{"formula": "β-Ga2O3 (C2/m) with P on 8.33% of the Ga sites (3.2×10²¹ cm⁻³)", "case": "periodic array of neutral dopants, site beside 4 O, at the undoped r2SCAN lattice, site symmetry m, no spin-orbit coupling", "xc": "LAK on r²SCAN geometries", "remark": "not checked against measurements; another form is close in energy, and other methods may prefer it", "calculated average energy of the P p in-gap band measured from the valence-band maximum [eV]": 1.84, "calculated P-p impurity band bottom relative to EV [eV]": 1.55, "calculated top of the P p level in the gap, above the valence band edge [eV]": 2.05, "electron filling of the phosphorus p level in the bandgap [%]": 100, "P-projected weight of the P p-derived gap state [%]": 32}
{"formula": "GaN (P63mc) with P on 6.25% of the N sites (2.7×10²¹ cm⁻³)", "case": "periodic array of neutral dopants, at the undoped r2SCAN lattice, no spin-orbit coupling", "xc": "TASK on r²SCAN geometries", "remark": "not checked against measurements; the valence band edge is ill-defined", "calculated average energy of the P p in-gap band measured from the valence-band maximum [eV]": 0.30, "calculated P-p impurity band bottom relative to EV [eV]": -0.44, "calculated top of the P p level in the gap, above the valence band edge [eV]": 0.84, "electron filling of the phosphorus p level in the bandgap [%]": 100, "P-projected weight of the P p-derived gap state [%]": 28}